Simulation summary

Calculations on CuScS2 (C2/m) (at 300 K) with r²SCAN yield a frequency below which heat is carried in 100 nm grains (50%) of 61 cm-1 and a frequency below which heat is carried in 100 nm grains (90%) of 165 cm-1.
With r2SCAN+U, we obtain for CaCrO(AsO4) (C2/c) (at 600 K) a frequency below which heat is carried in 100 nm grains (50%) of 91 cm-1 and a frequency below which heat is carried in 100 nm grains (90%) of 466 cm-1.
Calculations on BaFe2(P2O7)2 (C2/c) (at 300 K) with r2SCAN+U yield a frequency below which heat is carried in 100 nm grains (50%) of 73 cm-1 and a frequency below which heat is carried in 100 nm grains (90%) of 270 cm-1.
With r²SCAN, we obtain for cubic Na2MoO4 (at 600 K) a frequency below which heat is carried in 100 nm grains (50%) of 75 cm-1 and a frequency below which heat is carried in 100 nm grains (90%) of 825 cm-1.